Calculated properties

Task: estimate the hybrid DFT (HSE06) result for LiYGe in Pnma, No. 62.
Answer: computed electronic band gap 0.0 eV

Q: What does DFT (r2SCAN) give for ordered Ba0.5Ca0.5Sn in P21/m, No. 11?
A: The K_0 is 35 GPa.

Task: estimate the hybrid DFT (HSE06) result for VBO4 in Pnma.
Answer: computed electronic band gap 4.1 eV

Q: What does r2SCAN+U+rVV10 give for CsMoTcO7 in Pma2, No. 28?
A: The density ρ is 3.81 g/cm^3 and the energy above the convex hull of competing phases is 91 meV per atom.

Task: estimate the r2SCAN+rVV10 result for the (110) surface of Mg3CdTe4 in I-42m (against: water).
Answer: semilocal ionization energy 6.00 eV and semi-local DFT electron affinity (EA) 3.31 eV

Task: estimate the r2SCAN+rVV10 result for ZnBeI4 in Pnma, No. 62.
Answer: E_form -0.6 eV per atom

Task: estimate the DFT-PBEsol result for Sc4Hf3O12 in P-1, No. 2.
Answer: density ρ 6.91 g/cm^3 and energy above the convex hull of competing phases 18 meV per atom

Task: estimate the hybrid DFT (HSE06) result for CdBeTe2 in I-42d.
Answer: computed electronic band gap 2.7 eV

Task: estimate the DFT (r2SCAN) result for Ti3W3C5N in P63mc, No. 186.
Answer: E_form -0.8 eV per atom

Q: What does DFT (r2SCAN) give for K2Zn3H8 in Pc, No. 7?
A: The ε_elec from r2SCAN is 3.21.

Task: estimate the r2SCAN+rVV10 result for RbAlTiO4 in P63.
Answer: separation between the self-trapped electron level and the bottom of the conduction band 2.08 eV, energy gain on self-trapping of an excess electron 0.88 eV and Ti-site electron polaron level below the conduction band edge 2.08 eV

Q: What does r2SCAN+D4 give for ZrBi3 in P21/m, No. 11?
A: The E_form is -0.2 eV per atom.

Q: What does hybrid DFT (HSE06) give for OsAsP in P212121?
A: The computed E_g (direct) is 1.70 eV and the computed SOC-corrected band gap is 1.25 eV.

Task: estimate the DFT (r2SCAN) result for Ta48CrSi15 in P1.
Answer: magnetization M 0.0 μB/atom

Task: estimate the DFT (r2SCAN) result for the (100) face of NaSr(BF4)(SO4) in Pmmn, No. 59.
Answer: VBM depth below vacuum 7.2 eV

Q: What does DFT-PBEsol give for cubic KTaO3?
A: The elastic shear modulus is 129 GPa and the Young's modulus of elasticity is 319 GPa.
Experimentally, it has a shear modulus of 124 GPa and a Young's modulus of 316 GPa.

Q: What does the filling of voids (r2SCAN) give for Sn(SO4)2 in P21/c, No. 14 (element: H)?
A: The hydrogen uptake in atoms per formula unit is 2.

Task: estimate the DFT (r2SCAN) result for TlTi2CO2 in P63/mmc.
Answer: density ρ 7.43 g/cm^3, energy above the convex hull of competing phases 152 meV per atom, E_coh 5.98 eV per atom and total density of states (TDOS) at E_F 0.28 per eV per atom

Task: estimate the hybrid DFT (HSE06) result for CoSn3Br3 in P21/m, No. 11.
Answer: computed electronic band gap 0.0 eV

Q: What does DFT-PBEsol give for CaIrB in P42/mmc, No. 131?
A: The mean atomic volume is 17 Å^3/atom.

Q: What does r2SCAN+U give for MnFeMoSb2(PO4)6 in R3, No. 146?
A: The elastic shear modulus is 47 GPa and the Young's modulus of elasticity is 115 GPa.

Q: What does DFT (r2SCAN) give for MnOs2 in P2/m, No. 10?
A: The E_form is 0.0 eV per atom.

Task: estimate the DFT (r2SCAN) result for LiMg2Al2PTe4 in C2221.
Answer: magnetization M 0.0 μB/atom

Task: estimate the DFT (r2SCAN) result for ErRh3Ge2 in Imma, No. 74.
Answer: K_0 167 GPa

Task: estimate the DFT (r2SCAN) result for Ni6Zn2C in P4/mmm.
Answer: elastic shear modulus 88 GPa and Young's modulus of elasticity 230 GPa

Task: estimate the r2SCAN+rVV10 result for Ca2TeSe in R-3m.
Answer: mean atomic volume 29 Å^3/atom

Q: What does r2SCAN+rVV10 give for Rb13Ag2P5 in Cmcm, No. 63?
A: The E_form is -0.3 eV per atom.

Q: What does hybrid DFT (HSE06) give for Ca4SiTe2 in I-42d, No. 122?
A: The computed E_g (direct) is 1.77 eV and the computed SOC-corrected band gap is 1.55 eV.

Q: What does DFT (r2SCAN) give for Mg3CuAu9Zn7 in Pmmm, No. 47?
A: The mean atomic volume is 16 Å^3/atom.

Task: estimate the DFT (r2SCAN) result for Cr3Ru2InGe in P4/nmm, No. 129.
Answer: K_0 109 GPa

Q: What does DFT (r2SCAN) give for ordered K0.25Na1.75BaMgP2O8 in P1, No. 1?
A: The energy above the convex hull of competing phases is 2 meV per atom.

Task: estimate the DFT (r2SCAN) result for BiAlSn2O8 in Immm.
Answer: mean atomic volume 12 Å^3/atom